{"formula": "diamond cubic Si", "sg": "Fd-3m", "case": "Cd on Si's site, charge 0, spin 1, about C3v symmetry, nucleus: Si with 3 Si at 2.33 Å and 1 Cd at 2.47 Å, 4.18 Å from the atom with the most spin", "xc": "r²SCAN on HSE06 geometries", "remark": "the ground state is unsure; rough, as it's sensitive to the k-mesh; the isotropic part lacks core polarization", "isotropic ²⁹Si hyperfine coupling a [MHz]": 7.59, "axial ²⁹Si hyperfine coupling b (A∥ = a + 2b) [MHz]": 0.85}